First-principles data

diamond:Ga (Fd-3m host, 1.56% Ga occupancy of the C sites, 2.8×10²¹ dopants per cm³), periodic neutral impurities, r2SCAN lattice of the undoped host, spin-orbit coupling neglected
functional: HSE06 on r²SCAN geometries
remark: not checked against measurements; its carriers are neither clearly free nor bound; the valence band edge is ill-defined
shift on doping of the lowest level into which the valence band edge splits (minority spin): -0.958 eV
spectral weight of the lowest level into which the valence band edge splits (minority spin): 39 %
shift on doping of the second-lowest level into which the valence band edge splits (minority spin): 0.910 eV
spectral weight of the second-lowest level into which the valence band edge splits (minority spin): 58 %

initially bare α-MoO3(010), after replacing 7.0 O per nm² by S, in-plane supercell area: 1.29 nm2
functional: r²SCAN+rVV10
remark: the slab may be too thin
mean Bader charge before the modification (surface Mo bonded to 1 S of the added atoms): 2.80 e
mean Bader charge after the modification (surface Mo bonded to 1 S of the added atoms): 2.47 e
mean length of the intact back bonds to O before the modification (surface Mo bonded to 1 S of the added atoms): 1.952 Å
mean length of the intact back bonds to O after the modification (surface Mo bonded to 1 S of the added atoms): 1.948 Å